{"formula": "orthorhombic TaIrZn2", "sg": "#59", "xc": "r2SCAN meta-GGA", "computed Eg (with SOC) [eV]": 0.00}
{"formula": "monoclinic TiPt2Zn3", "sg": "#12", "xc": "r2SCAN meta-GGA", "computed Eg (with SOC) [eV]": 0.00}
{"formula": "monoclinic Cs2Au2Tl2O", "sg": "#12", "xc": "HSE06 hybrid DFT", "computed Eg (with SOC) [eV]": 0.00}
{"formula": "Ca3Pt2", "sg": "P-3m1", "xc": "r2SCAN meta-GGA", "computed Eg (with SOC) [eV]": 0.00}
{"formula": "tetragonal Ag3CuIn4Te8", "sg": "#81", "xc": "HSE06 hybrid DFT", "computed Eg (with SOC) [eV]": 0.73}
{"formula": "rhombohedral Ca2Au6Al3", "sg": "#167", "xc": "r2SCAN meta-GGA", "computed Eg (with SOC) [eV]": 0.00}
{"formula": "monoclinic Pd4AuBi", "sg": "#12", "xc": "r2SCAN meta-GGA", "computed Eg (with SOC) [eV]": 0.00}
{"formula": "tetragonal FePd4Pt4", "sg": "#139", "xc": "r2SCAN meta-GGA", "computed Eg (with SOC) [eV]": 0.00}